Computed values

formula, theory, remark, result
HfRu(111) [Pm-3m] with a HfTe5(010) [Cmcm] overlayer, r²SCAN+rVV10, -, work of separation W_sep 2.42 J/m^2; shortest interatomic distance across the interface 2.67 angstrom; work function of HfTe5 minus that of HfRu 0.265 eV
P63/mmc La(0001) on R-3 MgTiO3(0001), r²SCAN+rVV10, this method failed a lab check: work of separation, work of separation W_sep 1.79 J/m^2
Ca3SnO(100) [Pm-3m] with a ZnSiN2(100) [Pna2_1] overlayer, r²SCAN+rVV10, -, work of separation W_sep 1.63 J/m^2; shortest interatomic distance across the interface 1.66 angstrom; interface dipole potential 1.84 eV
BiVO4(010) [C2/c] with a Bi4Ge3O12(100) [I-43d] overlayer, r²SCAN+rVV10, -, work of separation W_sep 0.814 J/m^2; shortest interatomic distance across the interface 1.78 angstrom; interface dipole potential -0.355 eV
Sc2C(0001) [P-3m1] with a Zr(0001) [P6_3/mmc] overlayer, r²SCAN+rVV10, -, work of separation W_sep 3.07 J/m^2; shortest interatomic distance across the interface 3.39 angstrom; work function of Zr minus that of Sc2C 0.106 eV
Cmce Ba5Sb4(100) on Fm-3m BaSe(100), r²SCAN+rVV10, -, work of separation W_sep 0.507 J/m^2; shortest interatomic distance across the interface 3.27 angstrom; interface dipole potential 1.25 eV
R-3m CdCN2(01-12) on Cmcm Ta3N5(110), r²SCAN+rVV10, -, work of separation W_sep 1.61 J/m^2; shortest interatomic distance across the interface 2.21 angstrom; interface dipole potential -1.13 eV
"I4/mmm BaO2(110) on P-6m2 GaSe(0001), fit 2", r²SCAN+rVV10, -, work of separation W_sep 0.318 J/m^2; shortest interatomic distance across the interface 3.48 angstrom; interface dipole potential -0.555 eV
Pnma ThSe2(100) on F-43m InP(110), r²SCAN+rVV10, -, work of separation W_sep 0.540 J/m^2; shortest interatomic distance across the interface 2.27 angstrom; interface dipole potential 0.449 eV
InSiTe3(0001) [P-31m] with a HfO2(111) [Fm-3m] overlayer, r²SCAN+rVV10, -, work of separation W_sep 0.293 J/m^2; shortest interatomic distance across the interface 3.31 angstrom; interface dipole potential 0.0162 eV
Si3N4(10-10) [P6_3/m] with a CoF2(100) [P4_2/mnm] overlayer, r²SCAN+rVV10, -, work of separation W_sep 2.29 J/m^2; shortest interatomic distance across the interface 1.57 angstrom; interface dipole potential 0.814 eV
ZrSi(010) [Cmcm] with a ScB12(100) [Fm-3m] overlayer, r²SCAN+rVV10, -, work of separation W_sep 3.24 J/m^2; shortest interatomic distance across the interface 2.20 angstrom; work function of ScB12 minus that of ZrSi 0.585 eV
BN(110) [F-43m] with a GeSe(001) [Pnma] overlayer, r²SCAN+rVV10, -, work of separation W_sep 0.437 J/m^2; shortest interatomic distance across the interface 2.23 angstrom; interface dipole potential -0.646 eV
V2B3(010) [Cmcm] with a Nb(100) [Im-3m] overlayer, r²SCAN+rVV10, -, work of separation W_sep 4.84 J/m^2; shortest interatomic distance across the interface 2.46 angstrom; work function of Nb minus that of V2B3 -0.543 eV
Co(0001) on a fluorite-structured CaF2(110) substrate, r²SCAN+rVV10, this method failed a lab check: a work of adhesion's change between two substrates, "work of separation W_sep 0.530 J/m^2; effective work of adhesion min(W_sep, 2γ_metal) 0.530 J/m^2; angle of contact 142 degrees"
LaPt2(111) [Fd-3m] with an Ag(111) [Fm-3m] overlayer, r²SCAN+rVV10, -, work of separation W_sep 2.50 J/m^2; shortest interatomic distance across the interface 2.78 angstrom; work function of Ag minus that of LaPt2 0.801 eV
Pm-3m LaZn(110) on P-62m Pd2Ge(10-10), r²SCAN+rVV10, -, work of separation W_sep 2.87 J/m^2; shortest interatomic distance across the interface 2.51 angstrom; work function of LaZn minus that of Pd2Ge -1.57 eV
Li3P(0001) [P6_3/mmc] with a BN(0001) [P6_3/mmc] overlayer, r²SCAN+rVV10, -, work of separation W_sep 0.366 J/m^2; shortest interatomic distance across the interface 2.36 angstrom; interface dipole potential -0.288 eV
AlInN2(010) [Pmc2_1] [wurtzite (10-10)] with a TiAl3(112) [I4/mmm] overlayer, r²SCAN+rVV10, this method failed a lab check: work of separation, work of separation W_sep 2.30 J/m^2
Ba2ZnBi2(010) [Ibam] with a Sb2Te(0001) [P-3m1] overlayer, r²SCAN+rVV10, this method failed a lab check: work of separation, work of separation W_sep 0.532 J/m^2
Fm-3m SrO(100) on Cmce Bi2TeO6(010), r²SCAN+rVV10, -, work of separation W_sep 1.55 J/m^2; shortest interatomic distance across the interface 2.23 angstrom; interface dipole potential -2.87 eV
bilayer La2I5, r²SCAN+rVV10, -, ideal work of separation 0.220 J/m^2; k_s 15.0 GPa/nm; vertical gap between the layers' outermost atomic centres 1.75 angstrom
I41/amd Sn(110) on Fd-3m ScNi2(111), r²SCAN+rVV10, -, work of separation W_sep 2.74 J/m^2; shortest interatomic distance across the interface 2.42 angstrom; work function of Sn minus that of ScNi2 0.763 eV
K2Pt(111) [Fm-3m] with a BaO(100) [Fm-3m] overlayer, r²SCAN+rVV10, -, work of separation W_sep 0.332 J/m^2; shortest interatomic distance across the interface 2.78 angstrom; interface dipole potential 0.356 eV